Calculated properties

formula & symmetry & system & functional & remark & result \\
\hline
Ruddlesden-Popper Ba$_2$ZrO$_4$ & - & - & HSE06 & doubtful: two programs disagree under PBEsol & shortest distance from Ba to its first shell of neighbours 2.622 Å \\
Ba2 O9 V3 & P2$_1$, No. 4 & - & r2SCAN & - & shortest distance from Ba to its first shell of neighbours 2.625 Å; longest distance from Ba to its first shell of neighbours 3.191 Å \\
Ba2BiSbO6 & R-3 & -1% biaxial strain in the (0001) plane & r2SCAN & doubtful: two programs disagree under PBEsol & shortest distance from Ba to its first shell of neighbours 2.753 Å; longest distance from Ba to its first shell of neighbours 2.753 Å \\
Ba1 Ca4 Te5 & C2/m, No. 12 & - & PBEsol & - & shortest distance from Ba to its first shell of neighbours 3.348 Å; longest distance from Ba to its first shell of neighbours 3.369 Å \\
rhombohedral BaBiO3 & R-3 & +2.25% biaxial strain in the (11-20) plane & r2SCAN & doubtful: two programs disagree under PBEsol & shortest distance from Ba to its first shell of neighbours 2.752 Å; longest distance from Ba to its first shell of neighbours 2.838 Å \\
Ba2Ag2S2Se & C2/m & - & HSE06 & - & shortest distance from Ba to its first shell of neighbours 3.122 Å; longest distance from Ba to its first shell of neighbours 3.705 Å \\